Calculated properties

Task: estimate the HSE06 hybrid DFT result for V2NiTe2O10 (P-1, No. 2).
Answer: calculated least direct gap 3.23 eV and calculated band gap with spin-orbit coupling 3.01 eV

Task: estimate the r2SCAN meta-GGA result for Sn3InSc2 (I4_1/amd, No. 141).
Answer: interband ε2 (0.5 eV) 76, interband ε2 (0.75 eV) 55, interband ε2 (1 eV) 55, interband ε2 (1.25 eV) 39, interband ε2 (1.5 eV) 28 and interband ε2 (2 eV) 22

Task: estimate the r2SCAN meta-GGA result for C15 W2Hf.
Answer: reflectance (450 nm) 63 %, reflectance (550 nm) 58 %, reflectance (633 nm) 59 % and reflectance (650 nm) 59 %

Q: What does r2SCAN+rVV10 give for CaTlCs2Cl5 (P4/mmm, No. 123)?
A: The electron mass (in the ab plane) is 0.48 m_e.

Task: estimate the r2SCAN meta-GGA result for Ni14WGe (P4/mmm, No. 123).
Answer: net magnetic moment 0.00 μB per atom

Task: estimate the r2SCAN meta-GGA result for Pd5TiMg4 (P4/mmm, No. 123).
Answer: net magnetic moment 0.00 μB per atom

Q: What does r2SCAN meta-GGA give for Zr6ZnO (P-1)?
A: The electrons per atom (filled shells, Zr 4d) is 3.1, the band centre from the Fermi level (filled shells, Zr 4d) is -1.53 eV, the electrons per atom (filled shells, Zn 3d) is 9.9, the band centre from the Fermi level (filled shells, Zn 3d) is -7.31 eV, the electrons per atom (filled shells, O 2p) is 4.8 and the band centre from the Fermi level (filled shells, O 2p) is -6.97 eV.

Task: estimate the r2SCAN+rVV10 result for Y3AsTe2 (P-3m1, No. 164).
Answer: interband ε2 (3 eV) 5.3 and interband ε2 (5 eV) 8.4

Task: estimate the r2SCAN shifted to the HSE06 gap result for Cr2PdNa3Se6 (C2/m, No. 12).
Answer: refractive index at 589 nm (at 48° from c) 2.83, refractive index at 589 nm (at 46° from b) 3.50 and refractive index at 589 nm (at 35° from a) 3.89

Task: estimate the r2SCAN+rVV10 result for C4H10N4S2 (P2_1/c, No. 14).
Answer: mean electron effective mass 2.50 electron masses

Task: estimate the r2SCAN meta-GGA result for AgRuSc4 (P4/mmm, No. 123).
Answer: volume 20.5 Å³ per atom

Task: estimate the r2SCAN meta-GGA result for AgPt4Ba2Ge3 (P-4m2, No. 115).
Answer: width of hyperbolic range 0.00 eV and mean interband ε2 from 800 to 2500 nm 30

Q: What does r2SCAN with spin–orbit coupling give for LaCu3Te3 (R-3)?
A: The r2SCAN gap with the coupling is 0.69 eV.

Task: estimate the r2SCAN+rVV10 result for C12H8CuN6O7 (C2/c, No. 15).
Answer: site moments (Cu) 0.65 μB

Task: estimate the r2SCAN meta-GGA result for In5Ca (Cmmm, No. 65).
Answer: unscreened plasma energy of free electrons 6.28 eV, least unscreened plasma energy over polarisations 5.18 eV, lowest plasmon 11.19 eV, plasmonic quality −ε1/ε2 at 633 nm 1.3, sunlight absorbed by an opaque piece 18 % and daylight through a 10 nm film 15 %

Q: What does r2SCAN meta-GGA give for Pd2KS3 (R-3m, No. 166)?
A: The mean electron effective mass is 0.49 electron masses.

Task: estimate the r2SCAN meta-GGA result for Ag2IrBa6 (P2_1/c, No. 14).
Answer: nearest neighbours (Ba–Ir) 2.99 Å and nearest neighbours (Ba–Ag) 3.42 Å

Task: estimate the r2SCAN meta-GGA result for CaPdO3 (Cmcm).
Answer: electron mass (along a) 0.81 m_e, electron mass (along b) 1.0 m_e and electron mass (along c) 5.0 m_e

Task: estimate the r2SCAN+U result for MnSrTl2F6 (Pmmn, No. 59).
Answer: other spins edge below the valence band top 2.00 eV and other spins edge above the conduction band bottom 0.00 eV

Task: estimate the r2SCAN meta-GGA result for Mg2Ni6N (Fm-3m).
Answer: bulk modulus 167 GPa

Q: What does r2SCAN meta-GGA give for RbMg(CO3)2 (C2/c)?
A: The electrons per atom (filled shells, Rb 4p) is 6.0, the band centre from the Fermi level (filled shells, Rb 4p) is -8.92 eV, the electrons per atom (filled shells, C 2p) is 1.3, the band centre from the Fermi level (filled shells, C 2p) is -6.08 eV, the electrons per atom (filled shells, O 2p) is 4.8 and the band centre from the Fermi level (filled shells, O 2p) is -3.38 eV.

Task: estimate the r2SCAN+U result for NpCrYO6 (P-31c, No. 163).
Answer: electrons per atom (filled shells, Y 4d) 1.0, band centre from the valence band top (filled shells, Y 4d) -3.64 eV, electrons per atom (filled shells, Cr 3d) 4.1, band centre from the valence band top (filled shells, Cr 3d) -2.30 eV, electrons per atom (filled shells, Np 6d) 1.6 and band centre from the valence band top (filled shells, Np 6d) -4.36 eV

Q: What does r2SCAN meta-GGA give for CuSc2Si2 (C2/m, No. 12)?
A: The elastic constant (C44) is 82.3 GPa, the elastic constant (C55) is 77.3 GPa, the elastic constant (C66) is 80.6 GPa, the elastic constant (C15) is 2.3 GPa, the elastic constant (C25) is 5.9 GPa and the elastic constant (C35) is 4.3 GPa.

Task: estimate the r2SCAN meta-GGA result for Tl2BaRuF8 (P2/m).
Answer: energy above hull 68 meV/atom, cohesive energy 4.16 eV/atom, density 5.95 g/cm³ and formation energy with spin-orbit coupling -2.498 eV/atom